Calculated properties

a mean-field microkinetic model on optB88-vdW//rev-vdW-DF2 (worse than guessing on published processes) predicts that NiSi thermal ALD on Ni/Si-terminated NiSi(111) using Ni(allyl)Cp followed by SiH₂Cl₂ (doses: 10 Pa for 2 s then 100 Pa for 10 s, with 5 s purges) (remark: this model missed its lab check; the model has no sink for the precursor's carbon, so any that stays limits growth; no growth of NiSi, with solid C favoured; that may be false, as this functional puts deposition too far uphill; not yet steady) has a net per-cycle Ni growth at 400 °C of 0.0052 atoms/nm² and a net per-cycle Si growth at 400 °C of 0.014 atoms/nm².
a mean-field microkinetic model on r2SCAN+rVV10//rev-vdW-DF2 (worse than guessing on published processes) gives thermal-mode ALD of NiSi₂, step 1 Ni(CO)₄, step 2 SiH₃Cl, on the Si-terminated NiSi₂(111) growth surface (doses: 10 Pa for 2 s then 100 Pa for 10 s, with 5 s purges) (remark: this model missed its lab check; growth from the precursor alone may be false; the model has no sink for the precursor's carbon, so any that stays limits growth; some by-products' volatility is assumed; saturation is unsure, as dense layers rebuild the surface; no growth of NiSi2, with solid SiO2 favoured; that may be false, as this functional puts deposition too far uphill) a net per-cycle Ni growth at 100 °C of 0.00 atoms/nm² and a net per-cycle Si growth at 100 °C of 0.00 atoms/nm².
a mean-field microkinetic model on optB88-vdW//rev-vdW-DF2 (worse than guessing on published processes) gives Ni₂Si growth by thermal ALD from alternating pulses of NiCl₂ (first) and SiH₃Cl (second) on a δ-Ni₂Si(100) substrate with Ni termination (cell axes b < a < c) (doses: 10 Pa for 2 s then 100 Pa for 10 s, with 5 s purges) (remark: this model missed its lab check; growth from the precursor alone may be false; some by-products' volatility is assumed; saturation is unsure, as dense layers rebuild the surface; self-limited growth, off the film's composition; the amount may depend on the film's assumed reach) a net per-cycle Ni growth at 100 °C of 21 atoms/nm² and a net per-cycle Si growth at 100 °C of 42 atoms/nm².